Computed values

According to HSE06 hybrid DFT, O_i in amorphous InGaZnO4 (remark: a learned potential made the glass; not checked against measurements; it may sooner change its charge at some sites; a lower hop is often missed) has a standard deviation over sites of the lowest single-hop barrier (charge -2, the spare oxide ion moves on) of 0.31 eV.

According to DD-PBE0, V_O defect in amorphous Ga-Zn oxide, Ga/Zn = 5/1 (remark: a learned potential made the glass; not checked against measurements) has a standard deviation over sites of the lowest single-hop barrier (charge +2, the vacancy moves) of 0.39 eV.